Crystal  Symmetry  Functional  net magnetization [Bohr magnetons per atom]
KSbTe2  #43  r²SCAN+rVV10  0.00
Tl2CaO2  #166  DFT (r2SCAN)  0.00
Zr5F16  #126  hybrid DFT (HSE06)  0.00
BaAl4  #139  DFT (r2SCAN)  0.00
Li2SiAs2  Fdd2  DFT (r2SCAN)  0.00
Ba3Hg2Sb4  C2/m  r²SCAN+rVV10  0.00
Cs2Pb2O3  #166  hybrid DFT (HSE06)  0.00
TlSeH  #36  DFT (r2SCAN)  0.00